Formula; Case; Functional; Remark; Result
clean Ru(0001); "reaction [C6H15O3Si]* + HfCp2Me2 → Me* + [C6H15O3Si]Hf(C5H5)2Me* (HfCp2Me2 = bis(cyclopentadienyl)dimethylhafnium) at a full inhibitor layer of trimethoxy(propyl)silane (bound by Si(nPr)(OMe)3 → SiC6H15O3* + ½ H2; 1.9 per nm²), less one molecule per cell,, 1.57 nm² cell"; rev-vdW-DF2//r²SCAN+rVV10; not checked against measurements; ΔE, separated reactants → adsorbed products -0.37 eV
amorphous HfO2 with 6.7 OH per nm²; "reaction CHO2* + H2O → HCOOH + OH* at a full inhibitor layer of HCOOH (bound by HCOOH + OH* → CHO2* + H2O; 6.7 per nm²), 1.19 nm² cell"; r²SCAN+rVV10; "this method missed its lab check on layers' densities and losses; one patch of a glass that a learned potential made"; "ΔE, separated reactants → adsorbed products -0.38 eV; ΔE_rxn (separated reactants → separated products) 0.57 eV; energy required to desorb the gaseous product 0.95 eV"
bare Cu(111); "reaction [C4H9S]* + AlHMe2 → Me* + [C4H9S]AlHMe (AlHMe2 = hydridodimethylaluminium) at a full inhibitor layer of butanethiol (bound by BuSH → C4H9S* + ½ H2; 6.1 per nm²), 1.48 nm² cell"; rev-vdW-DF2//r²SCAN+rVV10; not checked against measurements; ΔE_rxn (separated reactants → separated products) 0.89 eV
amorphous SiO2 with 4.1 OH per nm²; "reaction O-[C10H23Si]* + HfCl4 → O-HfCl3* + [C10H23Si]Cl at a full inhibitor layer of (dimethylamino)dimethyl(octyl)silane (bound by SiMe2(nOct)(NMe2) + H* → SiC10H23* + C2H7N; 2.8 per nm²), less one molecule per cell,, 1.45 nm² cell"; optB88-vdW//r²SCAN+rVV10; "not checked against measurements; one patch of a glass that a learned potential made; the reference layer relaxed to a lower form; the slab has a lower form"; ΔE, separated reactants → adsorbed products -0.11 eV
TiN(100) (clean surface); "reaction C5H9O2* + H2 → tBuCOOH + H* at a full inhibitor layer of pivalic acid (bound by tBuCOOH → C5H9O2* + ½ H2; 3.9 per nm²), 1.78 nm² cell"; RPBE//r²SCAN+rVV10; "r2SCAN+rVV10 missed its lab check on layers' densities and losses; the reference surface relaxed to a lower form"; "ΔE, separated reactants → adsorbed products 1.89 eV; ΔE_rxn (separated reactants → separated products) -0.03 eV; energy required to desorb the gaseous product -1.92 eV"
Mo native oxide, modeled as a-MoO3 with 4.1 OH/nm²; "reaction Ru(EtCp)2 → C14H17Ru* + H* (by C-H scission; Ru(EtCp)2 = bis(ethylcyclopentadienyl)ruthenium) at a full inhibitor layer of aniline (bound by aniline + OH* → C6H6N* + H2O; 2.7 per nm²), 1.46 nm² cell"; r²SCAN+rVV10; "not checked against measurements; one patch of a glass that a learned potential made"; ΔE, separated reactants → adsorbed products -0.67 eV
clean Mo(110); "reaction InCp → C5H4In* + H* (by C-H scission; InCp = (cyclopentadienyl)indium) at a full inhibitor layer of (dimethylamino)trimethylsilane (bound by SiMe3(NMe2) → SiC5H14N* + ½ H2; 2.0 per nm²), 1.54 nm² cell"; r²SCAN+rVV10; "not checked against measurements; the inhibitors move aside, over an unknown barrier"; ΔE, separated reactants → adsorbed products -2.02 eV
bare W(110); "reaction [C4H9S]* + HfI4 → I* + [C4H9S]HfI3 at a full inhibitor layer of butanethiol (bound by BuSH → C4H9S* + ½ H2; 6.1 per nm²), less one molecule per cell,, 1.48 nm² cell"; r²SCAN+rVV10; "not checked against measurements; the reference layer relaxed to a lower form"; "ΔE, separated reactants → adsorbed products -0.26 eV; ΔE_rxn (separated reactants → separated products) 1.04 eV"
amorphous Si3N4 with 4.3 NH2 and 4.3 NH per nm²; "reaction [C6H5O]* + MoCl5 → Cl* + [C6H5O]MoCl4 at a full inhibitor layer of phenol (bound by phenol → C6H5O* + H*; 1.7 per nm²), less one molecule per cell,, 1.16 nm² cell"; HSE06-D3(BJ)//r²SCAN+rVV10; "not checked against measurements; its edge-sharing tetrahedra may be unusually reactive; one patch of a glass that a learned potential made; the slab has a lower form"; "ΔE, separated reactants → adsorbed products -1.06 eV; ΔE_rxn (separated reactants → separated products) -0.03 eV"
bare TaN(100) (cubic, distorted); "reaction Hacac → acac* + H* (by O-H scission, with the H going to the surface's N; Hacac = acetylacetone (enol)), 1.54 nm² cell"; optB88-vdW//r²SCAN+rVV10; "not checked against measurements; a structure isn't fully relaxed; its electronic state is in doubt; the ideal slab's distortion is peculiar to this cell"; ΔE, separated reactants → adsorbed products -3.24 eV
(2×1)-reconstructed Si(100) with each dimer capped by one NH2 and one H (NH2 groups all on the same side of the row); "reaction N-H* + Hf(NMe2)4 → N-Hf(NMe2)3* + HNMe2 (Hf(NMe2)4 = tetrakis(dimethylamido)hafnium) at a full inhibitor layer of butanethiol (bound by BuSH + NH2* → C4H9S* + NH3; 3.4 per nm²), less one molecule per cell,, 1.18 nm² cell"; optB88-vdW//r²SCAN+rVV10; not checked against measurements; ΔE, separated reactants → adsorbed products -0.60 eV
wz-CoO(0001) with 5.7 bridging OH nm⁻², as a model of the native oxide on cobalt; "reaction O-[C3H9Si]* + Hf(NMe2)4 → O-Hf(NMe2)3* + [C3H9Si]NMe2 (Hf(NMe2)4 = tetrakis(dimethylamido)hafnium) at a full inhibitor layer of (dimethylamino)trimethylsilane (bound by SiMe3(NMe2) + H* → SiC3H9* + C2H7N; 2.8 per nm²), 1.40 nm² cell"; rev-vdW-DF2//r²SCAN+rVV10; "not checked against measurements; other bonds change too; this method nearly closes the oxide's gap"; ΔE_rxn (separated reactants → separated products) 0.32 eV